1. unimolecular decomposition of ZrCl4(PH3)(g) to ZrCl3(PH3)(g) and Cl(g): PBE0-D3(BJ)//ωB97X-D3(BJ) (remark: not checked against measurements) bond dissociation energy at 0 K 4.64 eV
2. gas-phase dissociation SeHMe → SeMe + H: r2SCAN-D4//ωB97X-D3(BJ) (remark: not checked against measurements) bond dissociation energy at 0 K 3.12 eV
3. gas-phase dissociation Al(CH2tBu)Cl2 → AlCl2 + CH2tBu: r2SCAN-D4//ωB97X-D3(BJ) (remark: not checked against measurements) bond dissociation energy at 0 K 3.14 eV
4. unimolecular decomposition of Ge2H6(g) to GeH2(GeH3)(g) and H(g): B2GP-PLYP-D3(BJ)//ωB97X-D3(BJ) (remark: not checked against measurements) bond dissociation energy at 0 K 3.42 eV
5. Mo(CO)2(NH3) → Mo(CO)(NH3) + CO (gas phase): ωB97M-V//ωB97X-D3(BJ) (remark: not checked against measurements; a ground state's spin is unsure) bond dissociation energy at 0 K 1.70 eV
6. gas-phase dissociation MoCl5(SMe) → MoCl5 + SMe: r2SCAN-D4//ωB97X-D3(BJ) (remark: not checked against measurements) bond dissociation energy at 0 K 0.83 eV
7. the gas-phase dissociation ScH(vinyl)2 → Sc(vinyl)2 + H: CCSD(T)//ωB97X-D3(BJ) (remark: not checked against measurements) bond dissociation energy at 0 K 3.31 eV
8. the gas-phase dissociation InMe(dmp) → InMe + dmp, dmp: 3-dimethylaminopropyl: PBE0-D3(BJ)//ωB97X-D3(BJ) (remark: not checked against measurements) bond dissociation energy at 0 K 1.49 eV
9. the gas-phase dissociation InH2(NH3) → InH(NH3) + H: PBE0-D3(BJ)//ωB97X-D3(BJ) (remark: not checked against measurements) bond dissociation energy at 0 K 1.62 eV
10. dissociation of gaseous Ge(SH) into Ge and SH: B2GP-PLYP-D3(BJ)//ωB97X-D3(BJ) (remark: not checked against measurements; an atom's spin-orbit lowering may be too small) bond dissociation energy at 0 K 3.32 eV
11. the gas-phase dissociation MnCp(OH) → Mn(OH) + Cp: r2SCAN-D4//ωB97X-D3(BJ) (remark: not checked against measurements) bond dissociation energy at 0 K 3.09 eV
12. unimolecular decomposition of CHCl2I(g) to CHClI(g) and Cl(g): ωB97M-V//ωB97X-D3(BJ) (remark: not checked against measurements) bond dissociation energy at 0 K 3.16 eV
13. Mo(C4H6)(CO)4 → Mo(C4H6)(CO)3 + CO (gas phase), ligand: butadiene: ωB97M-V//ωB97X-D3(BJ) (remark: not checked against measurements) bond dissociation energy at 0 K 1.26 eV
14. unimolecular decomposition of NbO2F(g) to NbOF(g) and O(g): ωB97M-V//ωB97X-D3(BJ) (remark: not checked against measurements) bond dissociation energy at 0 K 6.68 eV
15. the gas-phase dissociation V(OMe)2 → V(OMe) + OCH3: r2SCAN-D4//ωB97X-D3(BJ) (remark: not checked against measurements) bond dissociation energy at 0 K 4.63 eV
16. gas-phase dissociation AsEt2 → AsEt + C2H5: CCSD(T)//ωB97X-D3(BJ) (remark: not checked against measurements) bond dissociation energy at 0 K 2.40 eV
17. the gas-phase dissociation CoI(CO)2 → CoI(CO) + CO: CCSD(T)//ωB97X-D3(BJ) (remark: not checked against measurements) bond dissociation energy at 0 K 1.03 eV
18. gas-phase dissociation CoCp(CNMe) → Co(CNMe) + Cp, CNMe: methyl isocyanide: PBE0-D3(BJ)//ωB97X-D3(BJ) (remark: not checked against measurements) bond dissociation energy at 0 K 3.80 eV
19. the gas-phase dissociation SeMe(CF3) → SeMe + CF3: B2GP-PLYP-D3(BJ)//ωB97X-D3(BJ) (remark: not checked against measurements) bond dissociation energy at 0 K 2.66 eV
20. the gas-phase dissociation BH(NEt2) → B(NEt2) + H: PBE0-D3(BJ)//ωB97X-D3(BJ) (remark: not checked against measurements) bond dissociation energy at 0 K 3.11 eV
21. the gas-phase dissociation iPrCpH → C5H5 (SMILES [C]1=CC=CC1) + iPr, parent molecule: 1-isopropylcyclopentadiene: ωB97M-V//ωB97X-D3(BJ) (remark: not checked against measurements) bond dissociation energy at 0 K 4.47 eV
22. the gas-phase dissociation AcOEt → OAc + C2H5, parent molecule: ethyl acetate: PBE0-D3(BJ)//ωB97X-D3(BJ) (remark: not checked against measurements) bond dissociation energy at 0 K 3.56 eV
23. unimolecular decomposition of HCOCl(g) to HCO(g) and Cl(g): PBE0-D3(BJ)//ωB97X-D3(BJ) (remark: not checked against measurements) bond dissociation energy at 0 K 3.59 eV
24. the gas-phase dissociation GaMe2(SH) → GaMe2 + SH: B2GP-PLYP-D3(BJ)//ωB97X-D3(BJ) (remark: not checked against measurements) bond dissociation energy at 0 K 3.81 eV
25. unimolecular decomposition of C2H2(g) to C2H(g) and H(g), parent molecule: acetylene: B2GP-PLYP-D3(BJ)//ωB97X-D3(BJ) (remark: not checked against measurements) bond dissociation energy at 0 K 5.74 eV
26. InH(OH) → InH + OH (gas phase): PBE0-D3(BJ)//ωB97X-D3(BJ) (remark: not checked against measurements) bond dissociation energy at 0 K 2.40 eV
27. gas-phase dissociation PH(tBu) → P(tBu) + H: r2SCAN-D4//ωB97X-D3(BJ) (remark: not checked against measurements) bond dissociation energy at 0 K 3.19 eV
28. unimolecular decomposition of RuH(CO)(g) to Ru(CO)(g) and H(g): ωB97M-V//ωB97X-D3(BJ) (remark: not checked against measurements) bond dissociation energy at 0 K 2.80 eV
29. unimolecular decomposition of AsO2Cl(g) to AsO2(g) and Cl(g): PBE0-D3(BJ)//ωB97X-D3(BJ) (remark: not checked against measurements) bond dissociation energy at 0 K 2.61 eV
30. gas-phase dissociation GaEtCl2 → GaCl2 + C2H5: ωB97M-V//ωB97X-D3(BJ) (remark: not checked against measurements) bond dissociation energy at 0 K 3.02 eV
31. unimolecular decomposition of BF2Br(g) to BFBr(g) and F(g): PBE0-D3(BJ)//ωB97X-D3(BJ) (remark: not checked against measurements) bond dissociation energy at 0 K 6.99 eV
32. unimolecular decomposition of CrBr3(g) to CrBr2(g) and Br(g): B2GP-PLYP-D3(BJ)//ωB97X-D3(BJ) (remark: not checked against measurements) bond dissociation energy at 0 K 2.31 eV